Simulation summary

Task: estimate the DFT-HSE06 result for Ti3AlC2 [P63/mmc] (-2% biaxial strain in the (11-20) plane).
Answer: volume 12.1 Å³ per atom

Q: What does MACE-MPA-0 (machine-learned potential) give for intermetallic CrMn3 [Pm-3m, cubic]?
A: The volume is 11.5 Å³ per atom.

Task: estimate the DFT-PBEsol result for Mg3HgZnS5 [R3m].
Answer: volume 22.4 Å³ per atom

Q: What does HISS give for intermetallic Ta3Mo5 [Imm2, orthorhombic]?
A: The volume is 16.2 Å³ per atom.